Crystal & Symmetry & Functional & Formation energy [eV atom⁻¹] \\
\hline
MgZn$_2$N$_2$ & P$\bar{3}$m1, No. 164 & r2SCAN & -0.3 \\
Ge4SbTe5 & Immm & r²SCAN+rVV10 & 0.0 \\
TaIBr$_4$ & Pmmn, No. 59 & HSEsol & -0.9 \\
Hf$_4$CuN$_2$ & Cmcm, No. 63 & r2SCAN & -1.2 \\
ordered Hg$_{0.5}$Zn$_{0.5}$S & R3m, No. 160 & HSE06+D3 & -0.6 \\
CuMgInTe$_3$ & C222$_1$, No. 20 & r²SCAN+rVV10 & -0.5 \\
Ni$_3$(PO$_4$)(P$_2$O$_7$) & P2$_1$/c, No. 14 & r2SCAN & -1.9 \\
BaLa3Se4 & P63/mmc & r²SCAN+rVV10 & -2.3 \\
In$_2$Ga$_4$O$_9$ & P$\bar{3}$c1, No. 165 & r²SCAN+rVV10 & -2.0 \\
CsCl$_3$ & Pnma, No. 62 & HSE06 & -1.1 \\
LaPaS$_4$ & R$\bar{3}$m, No. 166 & r2SCAN & -2.1 \\
CaTa$_2$Ru$_3$ & P4/mmm, No. 123 & r2SCAN & -0.3 \\
SrInBi & P4/nmm, No. 129 & r²SCAN+rVV10 & -0.6 \\
PbIn$_2$O$_5$ & Pnma, No. 62 & r2SCAN & -1.4 \\
NdAu6Si2 & P4/mmm & r2SCAN & -0.4 \\
ZrMo$_2$O$_8$ & Pmn2$_1$, No. 31 & r2SCAN & -2.5 \\
BaAl$_2$Se$_2$S$_2$ & Cccm, No. 66 & r²SCAN+rVV10 & -1.6 \\
LaSbS$_3$ & P2$_1$/c, No. 14 & HSE06+D3 & -1.4 \\
AgIn$_2$AsTe$_2$ & I$\bar{4}$m2, No. 119 & HSE06 & -0.4 \\
Pd$_5$InP & P4/mmm, No. 123 & r2SCAN & -0.6 \\
Ag$_{10}$Si$_4$O$_{13}$ & P$\bar{1}$, No. 2 & r²SCAN+D4 & -1.4 \\
ScSeS & Cmcm, No. 63 & r²SCAN+rVV10 & -1.7 \\
AgHg2BSe4 & Pmn21 & r²SCANh & -0.2 \\
Ti$_3$AlN & Pm$\bar{3}$m, No. 221 & r2SCAN & -1.0 \\